DFT results

formula  symmetry  system  theory  remark  specific surface energy [J/m²]
Cu6Co (0001)  No. 166  film thickness 14.4 Å  BEEF-vdW  doubtful: it includes the strain energy of another functional's geometry  1.23